Calculations on the reaction AsH3(g) → AsH2* + H* (dissociative adsorption) at two neighbouring atoms of a step's edge (bare Si and bare Si) on otherwise H-covered Si(001)-2×1 with unrebonded SB steps (4.73 nm² cell) with r²SCAN+rVV10 yield a ΔE_ZPE of the intrinsic activation barrier (adsorbed state → TS) of -0.04 eV, a ΔZPE of the transition state relative to the separated reactants of 0.04 eV, a zero-point energy correction to the adsorption energy before reaction of 0.08 eV and a ΔZPE of reaction (separated reactants → product) of 0.07 eV.